the SiH₃-H + H₂O₂ reaction (Si–H oxidation, aqueous) (one-step oxidation, [etchant] = 1 M, 3 extra explicit H2O) was studied in DLPNO-CCSD(T)/CBS//B3LYP-D4 plus ωB97M-V/SMD solvation (remark: this method missed its lab check; the change with temperature is unreliable), where its decadic logarithm of the Eyring–Polanyi rate per bond in s⁻¹ at 80 °C with etchant at 1 mol dm⁻³ equals -9.7. The reaction [C4H9S]* + MoCl5 → Cl* + [C4H9S]MoCl4 at a full inhibitor layer of butanethiol (bound by BuSH + OH* → C4H9S* + H2O; 2.7 per nm²), less one molecule per cell, on amorphous TiO₂ with 4.1 OH per 100 Å² of surface (cell footprint 1.46 nm², gas pressure set to 10 Pa) was studied in transition-state theory on r²SCAN+rVV10 (remark: not checked against measurements; from a constrained structure, not a true saddle; one patch of a glass that a learned potential made; the products lie above the transition state; with estimated vibrations), where its Arrhenius activation energy of the reaction from the adsorbed state at 400 °C equals 0.42 eV, its log10 of the first-order pre-exponential factor for reaction of the adsorbed species in s⁻¹ at 400 °C equals 13.2, its lg(k/s⁻¹) for the reaction starting from the adsorbed state, 400 °C equals 10.1 and its log10 of the reaction probability per impingement at T = 400 °C equals 0.0. A surface Al atom (bonded to 6 Ru and 3 Al, and to 2 C of the adsorbate; 0.3 Å below the adsorbate-free surface's top heavy atom) beside reacted HfCp(NMe2)3 (split into C11H22HfN3 (on Al and Ru) and H (on Ru)) on bare RuAl(110) surface (coverage = 1.00/nm2) was studied in r²SCAN on r²SCAN+rVV10 geometries (remark: other products may be lower), where its ground-state q_Bader(Al) equals 2.07 e and its Bader charge on core-ionised Al, counting the hole's positive charge equals 0.86 e. Within HSE06 ΔSCF on r²SCAN+rVV10 geometries, a Cl atom (in Cl3Ti; bonded to Ti) of reacted TiCl4 (split into Cl3Ti (on Hf and O) and Cl (on Hf)) on bare m-HfO₂(001) surface (coverage = 0.95/nm2) (remark: its lab check passed, but had no case like this; the surface is metastable, as it has a lower form; other products may be lower) is found to have an EB(Cl 2p3/2) (adsorbate-free surface E_vac = 0, calibrated to one experimental line) of 204.45 eV. Within HSE06 (relaxed in HSE06), F on O's site in amorphous InGaZnO4 of low density (4.75 g/cm³) (at an O site originally bonded to Ga at 1.82 Å, In at 2.15 Å, In at 2.16 Å) (remark: a learned potential made the glass; not checked against measurements; one site in one model) is found to have an incorporation energy of ½F₂ into the O vacancy (initial charge 0, final charge +1, Fermi energy at the CBM, negative if exothermic) of -4.12 eV and an incorporation energy of ½F₂ into the O vacancy (initial charge +2, final charge +1, Fermi energy at the CBM, negative if exothermic) of -4.70 eV. Within DFT (LDA), Na-Ga co-doped wurtzite ZnO with 16.7% Na and 16.7% Ga on the cation sites (stress-free, Zn₃₂Na₈Ga₈O₄₈ SQS supercell, one configuration) (remark: not checked against measurements; the gap is narrow, which makes responses unsure) is found to have a vL along c at constant D of 6.04 km s⁻¹. substitutional OH on the Se site in a freestanding 2H-WSe₂ monolayer was studied in dielectric-dependent range-separated hybrid r²SCAN, where its stable defect charge q (EF = midgap) equals 1 e, its q_max (stable charge states) equals 1 e and its lowest thermodynamically stable charge state equals -1 e. An O atom (neighbours Zn at 1.95 Å (which has 4 O), Zn at 2.06 Å (4 O), In at 2.19 Å (5 O), In at 2.23 Å (6 O); 2.4 Å from the defect) at interstitial H (charge 0; as H on metal; nearest metals Zn at 1.8 Å, In at 2.3 Å, In at 2.8 Å, Zn at 3.0 Å and Ga at 3.1 Å) in amorphous In-Ga-Zn oxide (In:Ga:Zn = 3:1:2) was studied in DFT-r2SCAN (remark: a learned potential made the glass; the structure isn't a minimum in HSE06; this form is never the stable one in HSE06), where its site-projected s spin magnetisation (PAW sphere) equals 0.005 electrons and its p-projected spin density integrated over the atomic PAW sphere equals 0.069 electrons. Within ωB97M-V//ωB97X-D3(BJ), the gas-phase dissociative electron attachment e⁻ + MeC≡CMe → CH3CC⁻ + CH3 (parent molecule: 2-butyne) (remark: not checked against measurements) is found to have a thermodynamic energy threshold E_thr at 0 K of 2.64 eV. the reaction cyclo[C(C(C)(CH))CHCHC(CH2)CHCH]* → cyclo[C(CC)CHCHC(CH2)CHCH]* + CH* on Ru(0001) was studied in optB88-vdW//rev-vdW-DF2 (remark: not checked against measurements), where its surface reaction energy ΔE, each adsorbate in its own cell equals -0.14 eV. An N atom (in a molecule with no bond to the surface; bonded to N and C) of intact adsorbed benzotriazole on amorphous SiO2 with 4.1 Si-CH3 per nm² (coverage 0.69 per nm²) was studied in r²SCAN on r²SCAN+rVV10 geometries (remark: one small patch, and a learned potential made the glass), where its ground-state q_Bader(N) equals -0.58 e, its Bader charge on core-ionised N, counting the hole's positive charge equals -0.70 e and its gain in QTAIM electron population of the adsorbate due to the core hole (exaggerates the charge transfer) equals 0.08. CH₃CCN(CH₃)CH₃/NiAl(110) with mixed Al/Ni termination was studied in rev-vdW-DF2 (remark: this method missed its lab check), where its adsorption energy E_ads (negative = bound) equals -2.26 eV and its formation energy (gas-phase references: CH₄, NH₃, H₂) equals 4.93 eV. Within a collision-limit estimate on ωB97M(2)//PBE0-D3(BJ), the gas-phase reaction SiCp(OMe)3 → SiCp(OMe)2 + OMe (remark: not checked against measurements) is found to have an upper bound on log10(k∞/s⁻¹) at 200 °C of -36.8, an upper bound on log10(k∞/s⁻¹) at 300 °C of -27.0 and an upper bound on log10(k∞/s⁻¹) at 400 °C of -20.0. SiCl₃N(C(CH₃)(NCH₃))(CH₃)* on CoSi(100) (Co/Si termination) was studied in r²SCAN+rVV10//rev-vdW-DF2 (remark: the same calculation in rev-vdW-DF2 missed its lab check on binding energies; a lower, chelated state may have been missed; the slab's lower magnetic state isn't used), where its harmonic Gibbs free energy of adsorption at 10 Pa and 200 °C equals 0.04 eV, its harmonic Gibbs free energy of adsorption at 10 Pa and 300 °C equals 0.36 eV and its harmonic Gibbs free energy of adsorption at 10 Pa and 400 °C equals 0.67 eV. A Ga atom (neighbours O at 1.84, 1.85, 1.88 and 1.89 Å; nearest metal Ga at 3.14 Å; 4.55 Å from the defect) at an O vacancy (charge +1; the missing O was bonded to 1 In and 1 Ga; nearest metals Ga at 1.9 Å, In at 1.9 Å, Ga at 2.7 Å, Zn at 3.0 Å and Ga at 3.6 Å) in amorphous InGaZnO_x (In/Ga/Zn molar ratio 1/4/1) was studied in HSE06 on r²SCAN geometries (remark: not checked against measurements; a learned potential made the glass; this method's Ga and In couplings were 30 to 70% too small in two measured radicals; the isotropic part lacks core polarization; this form is never the stable one in HSE06), where its ⁶⁹Ga isotropic hyperfine coupling constant equals 38.9 MHz, its smallest-magnitude principal value of the ⁶⁹Ga hyperfine tensor equals 36.9 MHz, its ⁶⁹Ga hyperfine tensor eigenvalue of second-largest magnitude equals 37.1 MHz and its largest-magnitude ⁶⁹Ga A-tensor principal component equals 42.7 MHz. an interface-adjacent O vacancy for o-Hf₀.₅Zr₀.₅O₂(100) on a-SiO₂ (o-Hf₀.₅Zr₀.₅O₂, 4.5 Å from interface 2, 1×Hf + 2×Zr coordination) was studied in DFT-HSE06 (remark: one site in one model; a metastable level; this method missed its lab check), where its vertical level above valence band of orthorhombic Hf0.5Zr0.5O2 (charge 0 to -1) equals 5.78 eV, its E(q = -1, geometry of q = 0) − E(q = -1, relaxed geometry) equals 0.68 eV, its vertical level above valence band of orthorhombic Hf0.5Zr0.5O2 (charge -1 to 0) equals 4.25 eV, its E(q = 0, geometry of q = -1) − E(q = 0, relaxed geometry) equals 0.86 eV and its mass-weighted atomic displacement on charge capture or emission, ΔQ (0/-1) equals 3.2 amu^½ Å. KAu4In6 (space group P-6m2) (r2SCAN structure) was studied in r²SCAN+SOC + Boltzmann transport with a constant relaxation time (remark: the same calculation in r2SCAN missed its lab check on Hall coefficients for a constant mean free path), where its 295 K ordinary Hall coeff. (low field, B along a, − for electrons, + for holes) equals 1.62 ×10⁻¹⁰ m³/C, its low-field ordinary RH (295 K, H ∥ c) equals 7.37 ×10⁻¹⁰ m³/C and its ordinary RH at 295 K (low-field limit, directional average, negative if electron-like) equals 3.53 ×10⁻¹⁰ m³/C. Within RPBE, solute F at the coherent Ir(111)/Ru(0001) heterointerface (1 solute per 0.77 nm², 1:1 surface unit cell match, twist angle 0°, Ru strain 0.5% and 0.5%) (remark: the same calculation in r2SCAN missed its lab check; an idealized interface, with no sites tried inside the Ru; the conductor would break within itself first) is found to have a change in Griffith work of interfacial separation per solute atom (Rice-Wang, negative if embrittling), solute on the iridium fracture surface of -4.03 eV. Within LAK + Landauer transport, hydrogen at the asymmetric Σ75 (3 -4 0)/(2 -11 10) grain boundary with 52.2° misorientation in body-centered cubic molybdenum (lowest-energy structure located, 1.34 solutes per nm²) (remark: the same calculation in r2SCAN missed its lab check on pure metals' clean boundaries) is found to have an increase in resistance-area product over the clean boundary of 0.012 fΩ m², an areal resistance of 1.01 fΩ m², a mean reflection coefficient for electrons arriving from the (3 -4 0) grain of 53.8 %, a mean reflection coefficient for electrons arriving from the (2 -11 10) grain of 53.1 % and a specific Landauer conductance (per unit area) of 0.5289 ×10¹⁵ S/m². Within DFT-PBEsol, Ag_2 on TiN(111) whose next N layer is fully replaced by NH (prior to any reaction with the substrate) (remark: the same calculation in r2SCAN+rVV10 missed its lab check; the flat form may be barely stable, or a saddle; an idealized termination) is found to have an energy of the heaped or upright form less the flat-lying form of -0.37 eV. the gas-phase dissociation GeCl2(NEt2) → GeCl(NEt2) + Cl was studied in ωB97M-V//ωB97X-D3(BJ) (remark: not checked against measurements), where its energy required to break the bond at T = 0 K equals 1.95 eV. Within DFT-r2SCAN, layer-ordered wurtzite AlN with B on 8.33% of cation sites, filling one basal plane after the next adjacent one (no applied stress, Al₄₄B₄N₄₈ supercell, polarization reversed uniformly by way of the layered hexagonal phase) (remark: not checked against measurements) is found to have a polarization reversal barrier of 296.5 meV per formula unit and a ΔE between final and initial polarization states, E_final − E_initial, with dopants kept on their original sites of -0.1 meV per formula unit. Within G₀W₀@r²SCAN + r²SCAN relaxation energies, the point defect Bi_{Si} in Si₂ON₂ (disilicon dinitride oxide) (space group Cmc2₁, #36) (remark: spin-orbit coupling matters here, and is left out; an unsure finite-size correction; the host's gap may be too narrow; not converged with the cell's size; not checked against measurements) is found to have a charge-state transition level (-/4-) referenced to the VBM of 6.33 eV. AlH₂(CH₃)* dissociation into AlH₂* and CH₃* on the Al/Sc-terminated Al₃Sc(111) surface was studied in harmonic transition-state theory on rev-vdW-DF2 (remark: this method missed its lab check on barriers), where its log10 kf(200 °C) in s⁻¹ equals 3.2, its log10 kf(300 °C) in s⁻¹ equals 4.7, its log10 kf(400 °C) in s⁻¹ equals 5.8, its base-10 logarithm of the per-site reverse rate constant in s⁻¹ at 300 °C and unit coverages equals 7.3 and its common logarithm of the reaction probability per molecule striking the surface from the gas at 300 °C equals 0.0.